Calculated properties

Q: What does SevenNet-l3i5 (machine-learned potential) give for InScO₃ (P3m1, #156)?
A: The frequency of the lowest Γ-point optical mode (negative values denote imaginary frequencies) is 124.3 cm-1.

Q: What does GGA-PBE give for a free-standing 2D crystal of cadmium(II) bromide (CdBr₂) (in-plane strain: +1.5%, biaxial)?
A: The frequency of the lowest Γ-point optical mode (negative values denote imaginary frequencies) is 67.32 cm-1.

Task: estimate the r²SCAN result for YGa2 (P6/mmm) (remark: doubtful: two programs disagree under PBEsol).
Answer: frequency of the lowest Γ-point optical mode (negative values denote imaginary frequencies) 49.65 cm-1

Q: What does GGA-PBE give for lithium hexafluorostannate (Li₂SnF₆) (P3̄1m, #162) (uniaxially strained by +1% along [112̄0])?
A: The frequency of the lowest Γ-point optical mode (negative values denote imaginary frequencies) is 165.1 cm-1, the one-third of the trace of the high-frequency dielectric tensor is 2.244 and the directionally averaged long-wavelength refractive index is 1.498.

Q: What does MACE-MPA-0 (machine-learned potential) give for La₃TiBi₂O₉ (Cmmm, #65)?
A: The frequency of the lowest Γ-point optical mode (negative values denote imaginary frequencies) is -232.4 cm-1.

Task: estimate the MACE-MPA-0 (machine-learned potential) result for RuNiAl2 (P4/mmm) (-0.8% biaxial strain in the (001) plane).
Answer: frequency of the lowest Γ-point optical mode (negative values denote imaginary frequencies) 154.4 cm-1

Q: What does r²SCAN give for trigonal elemental selenium?
A: The frequency of the lowest Γ-point optical mode (negative values denote imaginary frequencies) is 95.80 cm-1.

Task: estimate the GGA-PBE result for In₄As₃P (P4̄3m, #215).
Answer: frequency of the lowest Γ-point optical mode (negative values denote imaginary frequencies) 51.09 cm-1

Q: What does PET-MAD-S 1.6 (machine-learned potential) give for HfTiN2 (P-6m2)?
A: The frequency of the lowest Γ-point optical mode (negative values denote imaginary frequencies) is 196.7 cm-1.

Task: estimate the revPBE+D3 result for hexagonal Rb3Sb (P63/mmc) (-4.5% uniaxial strain along [1-100], other dimensions held).
Answer: frequency of the lowest Γ-point optical mode (negative values denote imaginary frequencies) 31.28 cm-1

Q: What does rigid-ion Morse (force field) give for Mg₃Zn₂O₅ (R3̄m, #166)?
A: The frequency of the lowest Γ-point optical mode (negative values denote imaginary frequencies) is 113.3 cm-1.

Task: estimate the SevenNet-l3i5 (machine-learned potential) result for Mg₅Zn₂O₇ (I4/mmm, #139).
Answer: frequency of the lowest Γ-point optical mode (negative values denote imaginary frequencies) 87.74 cm-1

Task: estimate the GGA-PBE result for HgS₂ (Pa3̄, #205).
Answer: frequency of the lowest Γ-point optical mode (negative values denote imaginary frequencies) 13.23 cm-1

Task: estimate the PET-OMAD-S (machine-learned potential) result for MgScAlO₄ (R3m, #160) (P = 8 GPa).
Answer: frequency of the lowest Γ-point optical mode (negative values denote imaginary frequencies) 139.1 cm-1

Task: estimate the PET-OMat-S (machine-learned potential) result for In₃PAsSb (Cm, #8).
Answer: frequency of the lowest Γ-point optical mode (negative values denote imaginary frequencies) 46.52 cm-1

Q: What does MACE-MPA-0 (machine-learned potential) give for Sc2InN3 (P4/mmm) (+1.5% uniaxial strain along [001])?
A: The frequency of the lowest Γ-point optical mode (negative values denote imaginary frequencies) is 87.22 cm-1.